Au-Ag-Cu compound AuAgCu<sub>2</sub> (space group Pmmm, No. 47); DFT-HSE06; density of states within about 0.2 eV of the Fermi level 0.239 states/eV per atom; mean Fermi velocity 12.32 10⁵ m/s